DFT results

- CsErZnTe3 (Cmcm, No. 63): r2SCAN+rVV10 absolute value of eQV_zz/h at the zinc nucleus 7.74 MHz, Zn NQR frequency ν_NQR (highest line) 2.20 MHz